{"formula": "amorphous SiO2 with 4.1 OH per nm², carrying the product of O-H* + MoCp2H2 → O-MoH(C5H5)2* + H2", "case": "reaction MoH(C5H5)2* + H2 → MoH2(C5H5)2* + H* (with that H on an atom that held the fragment), 1.45 nm² cell, gas at 10 Pa", "xc": "transition-state theory on ωB97M-V//r2SCAN+rVV10", "remark": "not checked against measurements; an approximate top, which may be no true saddle; one patch of a glass that a learned potential made; the precursor's own reaction is doubtful; the slab has a lower form", "Arrhenius activation energy of the reaction from the adsorbed state (250 °C) [eV]": 1.26, "log10 of the rate constant of the reaction from the adsorbed state in s⁻¹ (250 °C)": -0.5, "log10 of the forward rate per site in s⁻¹, ignoring the reverse reaction (250 °C)": -8.0}